Computed values

According to PBEsol, Lu2SSe2 in Immm (+1% uniaxial strain along [001]) has a reciprocal of the direction-averaged inverse hole effective mass of 0.327 m_0, an E_strained − E_unstrained of 0.357 meV atom⁻¹ and a uniaxial stress (tension positive) of 0.541 GPa. At the r2SCAN level, CsKNa2Mg4Bi4 in I4mm (remark: doubtful) shows a reciprocal of the direction-averaged inverse hole effective mass of 0.452 m_0.